Calculations on TaNiAl2 (I-4m2) with PBEsol yield a DOS near E<sub>F</sub> (about ±0.2 eV) of 0.786 states/eV per atom and a mean Fermi velocity ⟨v<sub>F</sub>⟩ of 3.208 10⁵ m/s.
With PBEsol, we obtain for hexagonal IrCu (P-6m2) a DOS near E<sub>F</sub> (about ±0.2 eV) of 1.184 states/eV per atom and a mean Fermi velocity ⟨v<sub>F</sub>⟩ of 3.001 10⁵ m/s.
Calculations on monoclinic ordered Sn<sub>0.75</sub>Ge<sub>0.25</sub> (C2/m) (+1.5% uniaxial strain along [100], other dimensions held) with PBEsol yield a DOS near E<sub>F</sub> (about ±0.2 eV) of 0.467 states/eV per atom, an elastic strain energy of 1.674 meV per atom and a longitudinal stress in uniaxial tension (+) or compression (−) of 1.603 GPa.
With PBEsol, we obtain for cubic AuAl (Fd-3m) (on the lattice of LiAl) a DOS near E<sub>F</sub> (about ±0.2 eV) of 0.542 states/eV per atom and a mean Fermi velocity ⟨v<sub>F</sub>⟩ of 7.467 10⁵ m/s.
Calculations on hexagonal AuZn (P6<sub>3</sub>/mmc) with PBEsol yield a DOS near E<sub>F</sub> (about ±0.2 eV) of 0.254 states/eV per atom.
Calculations on tetragonal AgPbAs (P4<sub>2</sub>/mmc) (at 6 GPa) with PBEsol yield a DOS near E<sub>F</sub> (about ±0.2 eV) of 0.259 states/eV per atom.
Calculations on tetragonal CuSe (P4/nmm) (+1.6% biaxial strain in the (001) plane) with LDA yield a DOS near E<sub>F</sub> (about ±0.2 eV) of 0.670 states/eV per atom, an elastic strain energy of 2.565 meV per atom and an average in-plane stress (σ<sub>xx</sub> + σ<sub>yy</sub>)/2 (tensile > 0) of 1.473 GPa.
Calculations on hexagonal Na<sub>2</sub>AgSn (P6<sub>3</sub>/mmc) (+2.25% uniaxial strain along [0001]) with PBEsol yield a DOS near E<sub>F</sub> (about ±0.2 eV) of 0.546 states/eV per atom.
With PBE, we obtain for D022 TaAl<sub>3</sub> (I4/mmm) a DOS near E<sub>F</sub> (about ±0.2 eV) of 0.154 states/eV per atom and a mean Fermi velocity ⟨v<sub>F</sub>⟩ of 3.428 10⁵ m/s.
With PBE, we obtain for Li2InFeO4 (I-4m2) a DOS near E<sub>F</sub> (about ±0.2 eV) of 0.490 states/eV per atom, a DOS spin polarization near E<sub>F</sub> of -38.57 % and a largest single-site spin moment (m<sub>max</sub>) of 3.530 μB.
With PBE, we obtain for tetragonal LaMnFeGe<sub>2</sub> (I-4m2) (remark: doubtful) a DOS near E<sub>F</sub> (about ±0.2 eV) of 0.543 states/eV per atom, a DOS spin polarization near E<sub>F</sub> of 26.88 % and a largest single-site spin moment (m<sub>max</sub>) of 2.824 μB.
With PBEsol, we obtain for TiTaSiGe (Pmm2) a DOS near E<sub>F</sub> (about ±0.2 eV) of 0.499 states/eV per atom.
Calculations on monoclinic Si<sub>5</sub>C<sub>3</sub> (Cm) (-2.4% biaxial strain in the (001) plane, other dimensions held) with PBEsol yield a DOS near E<sub>F</sub> (about ±0.2 eV) of 0.120 states/eV per atom, an elastic strain energy of 16.77 meV per atom and an average in-plane stress (σ<sub>xx</sub> + σ<sub>yy</sub>)/2 (tensile > 0) of -9.145 GPa.
Calculations on trigonal ZrAlN<sub>2</sub> (P-3m1) with optB86b-vdW yield a DOS near E<sub>F</sub> (about ±0.2 eV) of 0.250 states/eV per atom.
Calculations on cubic La<sub>3</sub>GaBr<sub>3</sub> (Pm-3m) with PBE yield a DOS near E<sub>F</sub> (about ±0.2 eV) of 0.308 states/eV per atom.
With PBEsol, we obtain for tetragonal V<sub>2</sub>CN (P4/mmm) (-2.4% biaxial strain in the (110) plane) a DOS near E<sub>F</sub> (about ±0.2 eV) of 0.630 states/eV per atom and a mean Fermi velocity ⟨v<sub>F</sub>⟩ of 4.718 10⁵ m/s.